| Crystal | Space group | System | Functional | Remark | Result | observed |
|---|---|---|---|---|---|---|
| NbSrP2O8 | No. 12 | - | HSE06 | - | calculated band gap 0.00 eV | - |
| CuNiRh | No. 156 | - | optB88-vdW | - | volume 12.5 Å³/atom | - |
| TiRaO3 | No. 221 | - | PBEsol | - | volume 13.0 Å³/atom | - |
| HgZn3S3Te | R3m | -0.8% uniaxial strain along [1-100] | r2SCANh+SOC | doubtful: the gap is so narrow that the bands may be crossed or inverted | calculated smallest direct gap 0.275 eV | - |
| A15 Ta3Ge | - | - | HSE06 | - | volume 17.1 Å³/atom | - |
| wurtzite AlSb | P63mc | -2.25% biaxial strain in the (0001) plane | DD-PBE0 | - | calculated smallest direct gap 1.738 eV | unstrained AlSb (zincblende, F-43m): smallest direct gap = 2.39 eV (at zone centre, extrapolated to 0 K) |
| TlCaSeCl | No. 160 | - | r2SCAN+rVV10 | - | hole mass (harmonic mean over directions) 0.701 m_e | - |
| Nb3Si5As | No. 5 | - | HSE06 | - | volume 14.7 Å³/atom | - |
| Sr2Mg3CdIn2Sn2 | C2 | - | vdW-DF-cx | - | density of states within about 0.4 eV of the Fermi level 0.271 states/eV per atom | - |
| BiAgOTe | No. 129 | applied [001]–[110] shear of +2.25% | PBEsol | doubtful: the differences between the cells may be largely numerical noise or rounding; without LO-TO splitting | highest zone-center phonon 363 cm-1 | - |
| AlGaB2N4 | No. 38 | -2.25% (001) biaxial strain, out-of-plane dimension fixed | r²SCAN | - | energy relative to the unstrained cell 17.44 meV/atom; mean in-plane stress, positive in tension -15.15 GPa | - |
| HfPb2Se4 | No. 139 | - | PBEsol | without LO-TO splitting | highest zone-center phonon 252 cm-1 | - |